r²SCAN+rVV10 run on anatase TiO2 with 4 Al for Ti and 2 O vacancies in 12 formula units, one quasi-random cell, stress-free, space group P1, the ideal anatase cell's axes a ≤ b (remark: this method missed its lab check) finished: soft-mode share of the a-axis lattice permittivity = 0.11, soft-mode share of the b-axis lattice permittivity = 0.16
LDA run on gallium- and molybdenum-doped TiO2 anatase (2 Ga and 1 Mo in place of titanium in 8 formula units), minimum-energy configuration among those tried, stress σ = 0, SG Cm, ideal anatase axes a ≤ b (remark: the same calculation in r2SCAN+rVV10 missed its lab check) finished: soft-mode share of the a-axis lattice permittivity = 0.47